| Crystal | Space group | Case | Method | Remark | Result |
|---|---|---|---|---|---|
| IGZO (InGaZnO4) | No. 10 | N(O)–Zn(Ga) pair, Ga and Zn ordered in rows, charge +3, spin 1/2, on the O site with 1 Ga and 3 In at a mean 2.15 Å, about C1 symmetry, nucleus: Zn with 4 O at 1.88 to 2.07 Å, part of the defect, 2.74 Å from the atom with the most spin | DD-PBE0 on HSE06 geometries | - | quadrupole coupling eQVzz/h of ⁶⁷Zn -30.3 MHz; net spin on the atom (in its Voronoi cell) 0.003 electrons |
| diamond cubic silicon | No. 227 | Zn(Si), charge 0, spin 1, about C3v symmetry, nucleus: Zn with 4 Si at 2.34 to 2.45 Å, part of the defect and with the most spin | HSE06 hybrid DFT | the ground state is unsure; sensitive to the k-mesh; rough, as it's sensitive to the k-mesh | quadrupole coupling eQVzz/h of ⁶⁷Zn -31.6 MHz; field-gradient asymmetry η 0.00 |
| c-indium(III) oxide | - | Zn(In)–H(i) pair, charge +1, spin 1/2, on the In site with 6 O at a mean 2.19 Å, about C1 symmetry, nucleus: Zn with 4 O at 1.97 to 2.12 Å, part of the defect, 2.61 Å from the atom with the most spin | r²SCAN on HSE06 geometries | - | quadrupole coupling eQVzz/h of ⁶⁷Zn -9.77 MHz; net spin on the atom (in its Voronoi cell) 0.012 electrons |
| wurtzite zinc(II) oxide | No. 186 | Cu(Zn), charge 0, spin 1/2, about Cs symmetry, nucleus: Zn with 4 O at 1.96 to 1.99 Å, 3.17 Å from the atom with the most spin, mean of 2 alike | HSE06 hybrid DFT | its structure isn't quite that of the measured centre | quadrupole coupling eQVzz/h of ⁶⁷Zn -3.74 MHz; field-gradient asymmetry η 0.57; net spin on the atom (in its Voronoi cell) 0.001 electrons; net d spin on the atom (in its PAW sphere) 0.001 electrons |
| sinoite (disilicon dinitride oxide) | - | Zn(Si), charge 0, spin 1, about C1 symmetry, nucleus: Zn with 1 O at 1.82 Å and 3 N at 1.92 to 1.99 Å, part of the defect, 1.95 Å from the atom with the most spin | HSE06 hybrid DFT | - | quadrupole coupling eQVzz/h of ⁶⁷Zn 22.5 MHz; field-gradient asymmetry η 0.68; net spin on the atom (in its Voronoi cell) 0.035 electrons; net s spin on the atom (in its PAW sphere) -0.010 electrons; net p spin on the atom (in its PAW sphere) -0.013 electrons; net d spin on the atom (in its PAW sphere) 0.056 electrons |